Task: estimate the r2SCAN with spin–orbit coupling result for tetragonal SrLa2PtO5 (strontium lanthanum platinum oxide) (P4/mbm, tetragonal).
Answer: spin-splitting energy ΔE (VB) 0.00 meV, linear spin-splitting coefficient for holes 0.00 eV Å, conduction band spin-splitting energy 0.00 meV and k-linear conduction-band spin-splitting coefficient 0.00 eV Å

Task: estimate the r2SCAN result for orthorhombic La2Pd2In intermetallic (Immm, orthorhombic).
Answer: volume-normalized absorption cross section of a small nanosphere in water (400–700 nm) 21 μm²/μm³ and volume-normalized absorption cross section of a small nanosphere in water (700–1350 nm) 5.6 μm²/μm³

Task: estimate the r2SCAN+rVV10 shifted to the HSE06 gap result for monoclinic AsCd3I3 (Pm, monoclinic).
Answer: principal refractive index at 589 nm (20° from a) 2.54, b-axis refractive index at 589 nm 2.66 and refractive index (589 nm, 20° from c) 2.66

Q: What does r2SCAN give for tetragonal Li3Pt2As (lithium platinum arsenide) (I4_1/amd, tetragonal)?
A: The product of resistivity and electron mean free path along the least favourable axis is 30.2 ×10⁻¹⁶ Ω m².

Q: What does r2SCAN give for rhombohedral PrAu3Al7 intermetallic (R-3c, rhombohedral)?
A: The occupation n_5d per Pr atom is 2.5, the centre of gravity of the occupied Pr 5d states with respect to the Fermi energy is -2.53 eV, the occupation n_5d per Au atom is 9.5, the centre of gravity of the occupied Au 5d states with respect to the Fermi energy is -6.02 eV, the occupation n_3p per Al atom is 2.2 and the centre of gravity of the occupied Al 3p states with respect to the Fermi energy is -3.71 eV.

Task: estimate the r2SCAN+rVV10 result for cubic Ag4Te3 (silver telluride) (Fd-3m, cubic).
Answer: imaginary part of the interband dielectric function at 0.5 eV 43, imaginary part of the interband dielectric function at 0.75 eV 45, imaginary part of the interband dielectric function at 1 eV 29, imaginary part of the interband dielectric function at 1.25 eV 12, imaginary part of the interband dielectric function at 1.5 eV 13 and imaginary part of the interband dielectric function at 2 eV 0.66

Task: estimate the r2SCAN result for rhombohedral Y2Mn2Co15 intermetallic (R-3m, rhombohedral).
Answer: occupation n_4d per Y atom 2.3, centre of gravity of the occupied Y 4d states with respect to the Fermi energy -2.71 eV, occupation n_3d per Mn atom 5.7, centre of gravity of the occupied Mn 3d states with respect to the Fermi energy -2.55 eV, occupation n_3d per Co atom 7.8 and centre of gravity of the occupied Co 3d states with respect to the Fermi energy -2.73 eV

Task: estimate the r2SCAN result for orthorhombic Mn5N4O (Immm, orthorhombic).
Answer: shear modulus G 102 GPa, modulus of elasticity 256 GPa, Poisson ratio (ν) 0.26, ρ 6.07 g cm⁻³, bulk modulus −V(∂P/∂V) 179 GPa and Ranganathan–Ostoja-Starzewski anisotropy index 0.25